DFT results

Calculations on InAl2NAs2 (Imm2, no. 44) (fixed InAl2NP2 cell) with HISS+SOC yield a calculated E_g of 1.47 eV.
Calculations on Mo2Ru4AgAl (R-3m, no. 166) (ε_[0001] = -3.6%, uniaxial) with TM yield a calculated E_g of 0.00 eV.
With HISS+SOC, we obtain for CsK2BiF6 (R3, no. 146) (fixed CsRb2BiF6 cell) a calculated E_g of 6.29 eV.
Calculations on Pb2TeCl2 (C2/m, no. 12) with r²SCAN+rVV10 yield a calculated E_g of 2.12 eV.
With DFT-r2SCAN, we obtain for V5In (Cmmm, no. 65) (fixed V5Al cell) a calculated E_g of 0.00 eV.
Calculations on stannite Cu2ZnSiTe4 (I-42m, no. 121) ((100) biaxial strain, ε_∥ = +2.4%, ε_⊥ = 0) with HISS+SOC yield a calculated E_g of 1.14 eV. When unstrained Cu2ZnSiTe4 (stannite, I-42m) is measured, the band gap is 1.47 eV (300 K, direct).
With GW (G0W0 from HSE06), we obtain for NbRhSn half-Heusler a calculated E_g of 1.05 eV.
Calculations on Ag3Tl2BiO6 (C2/m) with DFT-HSE06 yield a calculated E_g of 2.09 eV.
Calculations on ordered Cd0.5Zn0.5Se0.5Te0.5 (Pmm2, no. 25) (+2% (001) biaxial strain) with DFT-HSE06 yield a calculated E_g of 1.48 eV.
Calculations on La2BiO2 (I4/mmm) (+1.6% biaxial strain in the (001) plane) with DFT-PBEsol yield a calculated E_g of 0.00 eV.
Calculations on Y2PtO2 (I4/mmm, no. 139) with DFT-HSE06 yield a calculated E_g of 0.00 eV.
Calculations on ZrNiAuAl (P-3m1, no. 164) with DFT-HSE06 yield a calculated E_g of 0.00 eV.